| Formula | Symmetry | System | Functional | Volume per atom [Å³/atom] |
|---|---|---|---|---|
| W2CSi | R-3m | at 3 GPa | r²SCAN | 12.5 |